First-principles data

DFT (PBEsol) gives the zirconium platinum sulfide ZrPtS4 [P2/m, monoclinic] (uniaxial strain ∥ [001]: +1%) a theoretical direct gap Eg,dir of 0.733 eV.

r2SCAN+D3(BJ) gives brucite H2MgO2 [P-3m1, trigonal] a theoretical direct gap Eg,dir of 5.308 eV.